Computed values

[PBE+D3(BJ)] CuAlTe₂ (copper aluminum telluride) (space group I4̄2d), (110) surface, 8.6 Å thick (remark: doubtful: it includes the strain energy of another functional's geometry): surface energy = 0.55 J/m^2
[WC] hexagonal sodium antimonide, (101̄0) surface, 13.9 Å thick (remark: doubtful: it includes the strain energy of another functional's geometry): surface energy = 0.67 J/m^2
[DFT-r2SCAN] CoCu (space group P6̄m2), (112̄0) surface, 3.7 Å thick (remark: doubtful: it includes the strain energy of another functional's geometry): surface energy = 2.19 J/m^2
[PET-OMAD-S (machine-learned potential)] AlAsIn₂Sb₂ (space group P3m1), (112̄0) surface, 4.4 Å thick: surface energy = 0.44 J/m^2
[MACE-MPA-0+D3(BJ) (machine-learned potential)] C₂SiTi (space group P3m1), (112̄0) surface, 9.7 Å thick: surface energy = 2.37 J/m^2
[Stillinger-Weber (force field)] zinc-blende CdTe (space group F-43m), (110) surface, 9.4 Å film: surface energy = 0.55 J/m^2
[SevenNet-l3i5 (machine-learned potential)] YNbO4 (space group P2/c), (001) surface, 10.6 Å film: surface energy = 0.80 J/m^2
[rev-vdW-DF2] AlB₂ (aluminum diboride) (space group P6/mmm), (112̄0) surface, 4.5 Å thick (remark: doubtful: it includes the strain energy of another functional's geometry): surface energy = 2.38 J/m^2
[PET-MAD-S 1.6 (machine-learned potential)] Al₆CuIrMo (space group I4mm), (100) surface, 6.0 Å thick: surface energy = 1.23 J/m^2
[PET-OMAD-S (machine-learned potential)] MgV₂O₆ (magnesium metavanadate) (space group C2/m), (010) surface, 6.9 Å thick: surface energy = 0.51 J/m^2
[DFT (LDA)] hcp La (space group P63/mmc), (0001) surface, 8.9 Å film: surface energy = 0.92 J/m^2
[DFT-PBE] GeN₂OSi (space group P2₁), (100) surface, 9.7 Å thick: surface energy = 1.59 J/m^2